First-principles data

* wurtzite gallium nitride (P6_3mc), Sb_Ga, charge +1, spin 1/2, about C3v symmetry, nucleus: Ga with 4 N at 1.95 Å, 3.05 Å from the atom with the most spin: PBEsol on HSE06 geometries (remark: the isotropic part lacks core polarization) isotropic hyperfine parameter a(⁶⁹Ga) -5.13 MHz, Ga-69 dipolar hyperfine constant A_dip (A∥ = A_iso + 2A_dip) 0.39 MHz
* β-Ga2O3 (C2/m), Al on Ga's site next to interstitial O, charge -1, spin 1/2, on the Ga site with 6 O at a mean 2.00 Å, about C1 symmetry, nucleus: Ga with 5 O at 1.86 to 1.99 Å, 1.99 Å from the atom with the most spin: DD-PBE0 on HSE06 geometries (remark: this charge is never the stable one; the isotropic part lacks core polarization) isotropic hyperfine parameter a(⁶⁹Ga) -82.1 MHz, Ga-69 dipolar hyperfine constant A_dip (A∥ = A_iso + 2A_dip) -1.41 MHz